Formula & Symmetry & Case & Method & Remark & Result \\
\hline
Sn$_2$ZrHfSe$_2$Te$_6$ & Pm, #6 & using the HfZrTi$_2$Se$_2$Te$_6$ cell parameters & r²SCAN+rVV10 & - & DOS near E$_F$ (about ±0.4 eV) 0.359 states/eV per atom \\
Pb$_3$Sn$_3$C$_4$Ge$_2$ & P3m1, #156 & under 1 GPa & DFT-r2SCAN & - & DOS near E$_F$ (about ±0.4 eV) 0.171 states/eV per atom \\
AgCu2GaS4 & Pmn21 & -3% uniaxial strain along [001], other dimensions held & r²SCAN-L & - & DOS near E$_F$ (about ±0.4 eV) 0.683 states/eV per atom \\
Pd3O8 & R-3 & - & HLE17 & - & DOS near E$_F$ (about ±0.4 eV) 0.507 states/eV per atom \\
In$_2$Pu & Cmmm, #65 & (100) plane strained biaxially by +2.25%, remaining dimensions unchanged & HSEsol & not the ground state & DOS near E$_F$ (about ±0.4 eV) 0.443 states/eV per atom \\
Cu4IrNiAl6 & P4mm & on the lattice of Ru4IrNiAl6 & DFT-PBEsol & - & DOS near E$_F$ (about ±0.4 eV) 0.268 states/eV per atom \\
Sn$_5$Si$_4$C$_3$ & Pm, #6 & using the Ge$_5$Si$_4$C$_3$ cell parameters & DFT-PBEsol & - & DOS near E$_F$ (about ±0.4 eV) 0.171 states/eV per atom \\
Sn$_6$AuAg$_2$Ni$_3$Pd$_3$ & R3, #146 & +1% biaxial strain parallel to (10-10) & HSEsol & - & DOS near E$_F$ (about ±0.4 eV) 0.264 states/eV per atom; strain-induced change in total energy 1.821 meV/atom; average in-plane normal stress (+ tensile, − compressive) 1.804 GPa \\
ZrGd$_3$O & P-4m2, #115 & - & DFT-r2SCAN & - & DOS near E$_F$ (about ±0.4 eV) 0.819 states/eV per atom; G$_{Hill}$ 38.01 GPa; Young's modulus (Voigt–Reuss–Hill average) 95.31 GPa; elastic constant C$_{11}$ 90.96 GPa; elastic constant C$_{12}$ 46.54 GPa; elastic constant C$_{13}$ 50.78 GPa \\
In$_2$BN$_2$Sb & P3m1, #156 & - & r²SCAN+rVV10 & - & DOS near E$_F$ (about ±0.4 eV) 0.119 states/eV per atom \\
LaWO4 & I41/a & - & BEEF-vdW & doubtful: a missing or small moment may come from starting with too little spin, or none & DOS near E$_F$ (about ±0.4 eV) 0.542 states/eV per atom \\
Sc4WMn5 & P4/mmm & no spin & DFT-r2SCAN & - & DOS near E$_F$ (about ±0.4 eV) 1.776 states/eV per atom; energy relative to the FM-initialized state 834.2 meV per Mn atom \\
Mo$_2$W$_2$AlTa & I4/mmm, #139 & - & DFT-r2SCAN & - & DOS near E$_F$ (about ±0.4 eV) 0.840 states/eV per atom \\
platinum ditelluride (PtTe$_2$) & Pnma, #62 & - & DFT (LDA) & - & DOS near E$_F$ (about ±0.4 eV) 0.411 states/eV per atom \\
PbAs & C2/m, #12 & - & rev-vdW-DF2 & - & DOS near E$_F$ (about ±0.4 eV) 0.271 states/eV per atom \\
Au$_2$NiPd$_3$ & P4/mmm, #123 & moments aligned ferromagnetically & DFT-r2SCAN & - & DOS near E$_F$ (about ±0.4 eV) 0.700 states/eV per atom; spin polarization near the Fermi level -43.91 %; maximum site-projected spin moment 1.103 μ_B \\
W$_2$TiCr$_2$N$_5$ & P3m1, #156 & ordered, space group P3m1, 10% unlike pairs & DFT-r2SCAN & - & DOS near E$_F$ (about ±0.4 eV) 0.463 states/eV per atom; spin polarization near the Fermi level 63.80 %; maximum site-projected spin moment 1.689 μ_B \\
Ir$_2$ScHf & Fm-3m, #225 & - & DFT-r2SCAN & - & DOS near E$_F$ (about ±0.4 eV) 0.677 states/eV per atom \\
Pt$_3$TaSe$_8$ & C2/m, #12 & +1.6% [001] uniaxial strain & DFT-r2SCAN & - & DOS near E$_F$ (about ±0.4 eV) 0.272 states/eV per atom \\
TaNb6Co6 & R-3m & +0.75% biaxial strain in the (10-10) plane & DFT-r2SCAN & - & DOS near E$_F$ (about ±0.4 eV) 1.021 states/eV per atom; strain-induced change in total energy 2.007 meV/atom; average in-plane normal stress (+ tensile, − compressive) 3.180 GPa \\
Sn$_7$Ge$_4$Pb & P3m1, #156 & - & DFT-r2SCAN & - & DOS near E$_F$ (about ±0.4 eV) 0.085 states/eV per atom \\
AgCrTeF2 & P4/mmm & spins parallel & DFT-r2SCAN & - & DOS near E$_F$ (about ±0.4 eV) 0.208 states/eV per atom; spin polarization near the Fermi level 57.51 %; maximum site-projected spin moment 3.352 μ_B \\
BiCaF$_6$ & R-3, #148 & - & DFT-PBEsol & doubtful: the average over energy may be far from the value at the Fermi level itself, and can even change the other way & DOS near E$_F$ (about ±0.4 eV) 0.340 states/eV per atom \\
Au$_2$La$_3$CaSi$_2$ & P1, #1 & - & BLYP & - & DOS near E$_F$ (about ±0.4 eV) 0.787 states/eV per atom \\